First-principles data

Within optB88-vdW//rev-vdW-DF2, the elementary step CCCHCHCHCC* + O* → CCCHCCHCC* + OH* on Ru(10-15) (remark: not checked against measurements) is found to have a surface reaction energy ΔE, each adsorbate in its own cell of 0.43 eV.

CH₃CHC* → CH₂CHC* + H* on Mo(110) was studied in RPBE//rev-vdW-DF2 (remark: not checked against measurements), where its surface reaction energy ΔE, each adsorbate in its own cell equals -0.35 eV.

Within optB88-vdW//r²SCAN+rVV10, the reaction [C6H5O3P]H* + MoCl5 → [C6H5O3P]MoCl4* + HCl at a full inhibitor layer of phenylphosphonic acid (bound by PhPO3H2 + OH* → PC6H6O3* + H2O; 3.4 per nm²), less one molecule per cell, on amorphous SiO2 with 4.1 OH per nm² (1.45 nm² cell) (remark: not checked against measurements; a chelated product may be lower; one patch of a glass that a learned potential made; the slab has a lower form) is found to have a ΔE_rxn (separated reactants → separated products) of 0.18 eV.